According to VASP (LDA), GaAs (Tl knock-on, strain +2%) has a displacement threshold energy of 10.7 eV, an incident-electron energy threshold for knock-on damage of 620 keV, a Frenkel defect energy of 4.93 eV and a relaxation volume of the pair of 0.199 Å3. At the DFT code (PBE, frozen lattice) level, AlP (Cd knock-on, strain +1%) shows a displacement threshold energy of 8.65 eV, an incident-electron energy threshold for knock-on damage of 334 keV, a Frenkel defect energy of 6.92 eV and a barrier for return to the original site of 1.73 eV. At the PBEsol Born-Oppenheimer dynamics level, SiC (Ge knock-on, strain −2%) shows a displacement threshold energy of 24.1 eV. According to VASP (LDA), GaP (In knock-on, strain −1.5%) has a displacement threshold energy of 13.8 eV, an incident-electron energy threshold for knock-on damage of 488 keV, a Frenkel defect energy of 5.90 eV and a relaxation volume of the pair of -6.21 Å3. At the VASP (LDA) level, GaAs (Cd knock-on, strain −2%) shows a displacement threshold energy of 8.89 eV, an incident-electron energy threshold for knock-on damage of 341 keV, a Frenkel defect energy of 3.41 eV and a barrier for return to the original site of 0.443 eV. At the VASP (LDA) level, GaP (Cd knock-on, strain +1.5%) shows a displacement threshold energy of 8.73 eV, a barrier for return to the original site of 0.244 eV and a relaxation volume of the pair of -2.92 Å3. According to VASP (LDA), Tl knocked out of InP at −2.5% strain has a displacement threshold energy of 11.5 eV, a barrier for return to the original site of 0.444 eV and a relaxation volume of the pair of -16.0 Å3. At the VASP (LDA) level, AlAs (In knock-on, strain +1.5%) shows a displacement threshold energy of 10.4 eV and a barrier for return to the original site of 0.340 eV.